With r²SCAN, we obtain for As-site Te at the As-core Frank partial dislocation of vacancy character in GaAs (F-43m, No. 216) ((111) stacking fault bounded by a 1/3⟨111⟩ partial running along ⟨110⟩, minimum-energy core found, linear defect density 1 per 16.0 Å) a Te nearest-neighbour distance at the dislocation core (q = +1) of 2.62 angstrom, a Löwdin charge on Te at the dislocation core in charge state +1 of 0.19 e, a separation between the most favourable binding site and the centre of the dislocation core in charge state +1 of 1.0 angstrom and an excess Voronoi volume of its most stable site in the clean dislocation core, for charge state +1 of 13.4 %.